Calculated properties

Crystal  Case  Functional  Remark  Result
a-Si3N4 with 4.3 NH2/nm² and 4.3 NH/nm²  reaction [C4H10O3Si]H* + MoO2Cl2 → [C4H10O3Si]MoO2Cl* + HCl at a full inhibitor layer of butyltrihydroxysilane (bound by Si(nBu)(OH)3 + NH2* → SiC4H11O3* + NH3; 3.4 per nm²), lateral cell area 1.16 nm², under 10 Pa of gas  transition-state theory on optB88-vdW//r2SCAN+rVV10  not checked against measurements; an unconfirmed saddle; its edge-sharing tetrahedra may be unusually reactive; one patch of a glass that a learned potential made; the separated products may be too high; the slab has a lower form; with estimated vibrations  log₁₀ of the net reaction rate per surface site (s⁻¹) at 250 °C, side reactions ignored -0.7; log₁₀ of the net reaction rate per surface site (s⁻¹) at 400 °C, side reactions ignored -0.8; log₁₀ of the net reaction rate per surface site (s⁻¹) at 550 °C, side reactions ignored -0.7
C at the Σ5 symmetric tilt grain boundary on the (210) plane with [001] tilt axis in fcc Ir  0.83 nm² per solute atom  PBEsol  only its sign in r2SCAN was checked against measurements; the fracture surfaces are metastable  Rice-Wang strengthening energy per solute atom (positive = strengthening, negative = embrittling), solute in its most stable site on either fracture surface -1.13 eV
amorphous In-Ga-Zn oxide (In:Ga:Zn = 5:1:3)  In atom (neighbours O at 2.11, 2.14, 2.15, 2.17 and 2.18 Å; nearest metal Ga at 3.17 Å; 2.36 Å from the defect) at an O vacancy (charge +2; the missing O was bonded to 4 In; nearest metals In at 2.1 Å, In at 2.4 Å, In at 2.5 Å, In at 2.6 Å and Zn at 3.7 Å)  r2SCAN ΔSCF  not checked against measurements; a learned potential made the glass; without the cell's charged background, about 0.2 eV higher per unit of positive charge  In 3d binding energy relative to the average for indium in the defect-free film 0.33 eV
Zn substituting for Al at the 180° domain wall on (21-30) in wurtzite AlN  an IDB* broken by a kink at every 2.5 cells, which steps forward by shifting these kinks along, carrying one defect of charge -1 on every 82 Å² of wall  HSE06 on r2SCAN+rVV10 geometries  not checked against measurements; uncorrected for its images' field, which can attract the wall  defect binding energy at the domain wall, where positive values favor binding 0.041 eV; magnitude of the defect energy difference between the two domains 0.000 eV
the gas-phase dissociative ionization e⁻ + GeF3Cl → GeF3 + Cl⁺ + 2 e⁻  -  r2SCAN-D4//ωB97X-D3(BJ)  not checked against measurements  reaction threshold energy from thermochemistry at 0 K 16.95 eV
single cadmium adatom on suspended monolayer WSe2 (1H polytype) without defects  where the atom settles on the sheet  r2SCAN+rVV10  this method missed its lab check  distance from the sheet's mid-plane 4.66 Å
amorphous Al2O3 with 7.2 OH per nm²  reaction [C2H3O2]* + WF6 → F* + [C2H3O2]WF5* at a full inhibitor layer of acetic acid (bound by AcOH + OH* → C2H3O2* + H2O; 5.4 per nm²), less one molecule per cell,, 1.11 nm² cell, gas at 10 Pa  transition-state theory on r2SCAN+rVV10  not checked against measurements; one patch of a glass that a learned potential made; the product can fall back, so it assumes a further step that takes 1 s; the reference layer relaxed to a lower form; the slab has a lower form; with estimated vibrations  log₁₀ of the net reaction rate per surface site (s⁻¹) at 250 °C, side reactions ignored -13.2; log₁₀ of the net reaction rate per surface site (s⁻¹) at 400 °C, side reactions ignored -13.2; log₁₀ of the net reaction rate per surface site (s⁻¹) at 550 °C, side reactions ignored -13.2
formation of the [MoO2(H2PO4)2(OH)(H2O)]⁻ anion by H⁺ release from aqueous [MoO2(H2PO4)2(H2O)2]  ligand, in any protonation state: phosphate  ωB97M-V/SMD//B3LYP-D4 with no outer waters and a literature proton hydration energy  this method missed its lab check; the method's mean absolute error on like measurements is 4.1 log units  pK_a at 25 °C -5.9; standard Gibbs free energy of reaction at 25 °C -33.4 kJ mol⁻¹